Simulation summary

We ran r2SCAN+rVV10 on Mg2Ga2Te5 (P-3m1) and found that its magnetic moment is 0.00 μB per atom.

When the (111) orthorhombic Pt$_{3}$Cr$_{3}$Ti$_{2}$ surface (Pmmm, No. 47) is calculated with DFT-r2SCAN, the work function φ is 4.23 eV.

We ran r2SCAN+rVV10 on tetragonal Sn$_{2}$HgCaAs$_{4}$ (I$\bar{4}$, No. 82) and found that its K$_{0}$ is 49 GPa.

We ran DFT-r2SCAN on the (110) cubic OsNbTa$_{2}$ surface (Fm$\bar{3}$m, No. 225) and found that its surface energy per unit area is 2.84 J m⁻².

We ran DFT-r2SCAN on hexagonal PdCo$_{7}$ (P$\bar{6}$m2, No. 187) and found that its magnetic moment is 1.64 μB per atom.

When LaZnPO (P4/nmm) is calculated with DFT-HSE06, the average volume per atom is 18.2 A^3/atom.

We ran DFT-r2SCAN on hexagonal CrBa$_{3}$S$_{5}$ (P6$_{3}$/mcm, No. 193) and found that its magnetic moment is 0.00 μB per atom.

We ran DFT-PBEsol on tetragonal Al$_{5}$CoMn (P4/mmm, No. 123) and found that its elastic shear modulus is 65 GPa and its elastic modulus is 164 GPa.

We ran DFT-r2SCAN on AlCrSbO6 (P4_2nm) and found that its K$_{0}$ is 236 GPa.

We ran DFT-r2SCAN on the (114) surface of MgAu7Al2 (I4/mmm) and found that its surface energy per unit area is 0.93 J m⁻².

We ran G0W0 with the Bethe-Salpeter equation (from r2SCAN) on orthorhombic PdLi$_{2}$P$_{2}$O$_{7}$ (Imma, No. 74) and found that its calculated optical band gap (G0W0-BSE) is 1.91 eV, its lowest direct exciton energy (G0W0+BSE) is 1.93 eV and its calculated binding energy of the exciton associated with the optical gap is 2.11 eV.

We ran DFT-r2SCAN on TiMo3Mn2B4 (Amm2) and found that its ΔE$_{f}$ is -0.57 eV/atom.

We ran AFQMC on cohesion (against r2SCAN) on ZnGaON (Pmc21) and found that its auxiliary-field quantum Monte Carlo correction to the cohesive energy is 0.05 eV/atom.

When the (110) orthorhombic AlCo$_{3}$Mn$_{2}$ surface (Cmmm, No. 65) is calculated with DFT-r2SCAN, the work function φ is 4.32 eV.

When the (001) monoclinic Co$_{2}$Sm$_{3}$Ge$_{4}$ surface (C2/m, No. 12) is calculated with DFT-r2SCAN, the surface energy per unit area is 1.13 J m⁻².

When tetragonal Cr$_{3}$Sr$_{4}$O$_{10}$ (I4/mmm, No. 139) (double counting: fixed, bands: r2scan, kelvin: 600) is calculated with r2SCAN+DMFT at 600 K with a fixed double counting, the spectral weight on magnetic ions normalised to the total at the poorer edge of the DMFT energy gap, assigned 0 if there is no gap or a broad band sets it is 0.00 %.

When rhombohedral Ac$_{2}$Ge$_{2}$Te (R$\bar{3}$m, No. 166) is calculated with r2SCAN+rVV10, the calculated band gap E$_{g}$ is 0.00 eV.

When the (211) tetragonal ordered BeSn$_{0.5}$Ge$_{0.5}$P$_{2}$ surface (I$\bar{4}$, No. 82) is calculated with DFT-r2SCAN (remark: may be polar), the surface energy per unit area is 1.16 J m⁻².

When ThCrB4 (Pbam) is calculated with DFT-r2SCAN, the magnetic moment is 0.00 μB per atom.

We ran DFT-r2SCAN on tetragonal Cu$_{2}$Sr$_{5}$O$_{8}$ (I4/mmm, No. 139) and found that its elastic shear modulus is 48 GPa and its elastic modulus is 125 GPa.

When In3AsTe3 (Cm) is calculated with r2SCAN+rVV10, the elastic shear modulus is 18 GPa and the elastic modulus is 45 GPa.

We ran r2SCAN+rVV10 on monoclinic Mo$_{4}$BaSb$_{2}$O$_{16}$ (C2/c, No. 15) and found that its average volume per atom is 14.5 A^3/atom.

When monoclinic VLi$_{2}$F$_{5}$ (C2/c, No. 15) is calculated with DFT-HSE06, the site magnetic moment (max.) is 1.52 μB, the saturation magnetization is 0.00 T and the energy by which FM order is favored over the best competing order is -1 meV per magnetic atom.

We ran DFT-r2SCAN on rhombohedral Ta$_{2}$Zr$_{3}$C$_{5}$ (R$\bar{3}$m, No. 166) and found that its ΔE$_{f}$ is -0.92 eV/atom.